Simulation summary

Calculations on the Ca-Zn-Al compound Ca₃ZnAl₃ (C2/m, no. 12) with DFT (r2SCAN) yield a number of 3d electrons per zinc atom in filled states of 10, a centre of gravity of the occupied Zn 3d states with respect to the Fermi energy of -7.26 eV, a number of 3p electrons per aluminum atom in filled states of 3.1 and a centre of gravity of the occupied Al 3p states with respect to the Fermi energy of -1.67 eV. With r2SCAN+rVV10, we obtain for NaAcSn2Br8 (P2/m) a number of 4p electrons per bromine atom in filled states of 5.4 and an occupied Br 4p band centre relative to the VBM of -2.23 eV. With r2SCAN+rVV10, we obtain for LaY2ScTe4 (P2/m) a number of 5d electrons per lanthanum atom in filled states of 2.4, a number of 4f electrons per lanthanum atom in filled states of 0.2, a centre of gravity of the occupied La 4f states with respect to the Fermi energy of -2.04 eV, a number of 4d electrons per yttrium atom in filled states of 2.2, a number of 3d electrons per scandium atom in filled states of 2.0 and a centre of gravity of the occupied Sc 3d states with respect to the Fermi energy of -2.39 eV. With DFT (r2SCAN), we obtain for strontium palladium silver germanide (Sr₂Pd₄AgGe₃) (P4̄m2, no. 115) a number of 4p electrons per germanium atom in filled states of 3.1 and a centre of gravity of the occupied Ge 4p states with respect to the Fermi energy of -2.98 eV. With r2SCAN+rVV10, we obtain for La₂OCl₃ (C2/m, no. 12) a number of 3p electrons per chlorine atom in filled states of 5.4 and an occupied Cl 3p band centre relative to the VBM of -5.26 eV. With DFT (r2SCAN), we obtain for rubidium gallium chromium oxide (RbGaCr₂O₈) (C2/m, no. 12) a number of 3d electrons per chromium atom in filled states of 3.9, an occupied Cr 3d band centre relative to the VBM of -3.63 eV, a number of 2p electrons per oxygen atom in filled states of 4.7 and an occupied O 2p band centre relative to the VBM of -2.13 eV. With DFT (r2SCAN), we obtain for the Ba-Pt-Ga compound Ba₄Pt₂Ga₃ (C2/m, no. 12) a number of 4p electrons per gallium atom in filled states of 2.6 and a centre of gravity of the occupied Ga 4p states with respect to the Fermi energy of -2.34 eV. Calculations on the Hf-Cu compound Hf₃Cu (P4/mmm, no. 123) with DFT (r2SCAN) yield a number of 5d electrons per hafnium atom in filled states of 3.1, a centre of gravity of the occupied Hf 5d states with respect to the Fermi energy of -1.73 eV, a number of 3d electrons per copper atom in filled states of 9.6 and a centre of gravity of the occupied Cu 3d states with respect to the Fermi energy of -3.58 eV. Calculations on the La-Pd-Ag compound LaPd₂Ag (R3̄m, no. 166) with DFT (r2SCAN) yield a number of 4d electrons per silver atom in filled states of 9.8 and a centre of gravity of the occupied Ag 4d states with respect to the Fermi energy of -4.74 eV. With DFT (r2SCAN), we obtain for gold indium germanide (Au₅In₂Ge) (P1, no. 1) a number of 4s electrons per germanium atom in filled states of 1.8, a centre of gravity of the occupied Ge 4s states with respect to the Fermi energy of -7.96 eV, a number of 4p electrons per germanium atom in filled states of 2.6 and a centre of gravity of the occupied Ge 4p states with respect to the Fermi energy of -3.81 eV. Calculations on sodium lanthanum mercury fluoride (NaLaHgF₆) (P3, no. 143) with DFT (r2SCAN) yield a number of 2p electrons per fluorine atom in filled states of 5.6 and an occupied F 2p band centre relative to the VBM of -1.38 eV. Calculations on rubidium lithium plutonium chloride (RbLi₂PuCl₆) (R3̄, no. 148) with r2SCAN+U yield a number of 4p electrons per rubidium atom in filled states of 6.0, an occupied Rb 4p band centre relative to the VBM of -10.21 eV, a number of 6d electrons per plutonium atom in filled states of 1.8, a number of 5f electrons per plutonium atom in filled states of 5.2, an occupied Pu 5f band centre relative to the VBM of -0.56 eV and a number of 3p electrons per chlorine atom in filled states of 5.6.